First-principles data

1. HfTi<sub>4</sub>Te<sub>10</sub> in P-3m1: r²SCAN+D3(BJ) unit cell dimension a 3.825 Å, c lattice constant 32.81 Å
2. HfSSe in C2/m, 2D form, 2-layer: r²SCAN+D3(BJ) energy of cleavage 0.34 J/m2
3. LaRh<sub>2</sub>GaGe in I4mm, In-for-Ga substitution (In<sub>Ga</sub>), substitution level 1/5: r²SCAN+SOC DOS within ~0.4 eV of E<sub>F</sub> 0.481 states/eV per atom
4. YIrSn (001) in Pnma, thickness t = 4.0 Å: DFT (PBEsol) work function 3.16 eV
5. Zr<sub>5</sub>MnSb<sub>3</sub> in P6<sub>3</sub>/mcm, W-for-Zr substitution (W<sub>Zr</sub>) (8-fold site), substitution level 1/20: r2SCAN meta-GGA DOS within ~0.4 eV of E<sub>F</sub> 0.663 states/eV per atom, spin polarisation of the electronic states near the Fermi level -9.76 %, total magnetization of the cell 10.38 μ_B, largest on-site spin moment 3.349 μ_B
6. GaAl<sub>3</sub>B<sub>2</sub>P<sub>6</sub> in C2, Te-for-P substitution (Te<sub>P</sub>) (next to 2 Al and 2 B), substitution level 1/18: DFT-LDA (remark: doubtful: it includes the strain energy of another functional's geometry) ΔE<sub>sub</sub> 1.54 eV
7. Sr<sub>5</sub>SnSe<sub>6</sub> in C2/m: SevenNet-0 (machine-learned potential) average volume per atom 30.9 Å³ per atom
8. W3MoC4 in Imm2, (100) surface, 5.8 Å film: r2SCAN meta-GGA average nearest-neighbor distance ⟨d<sub>NN</sub>⟩ 2.089 Å, film thickness (nucleus to nucleus) 4.179 Å, minimum atomic pair distance r<sub>min</sub> 2.029 Å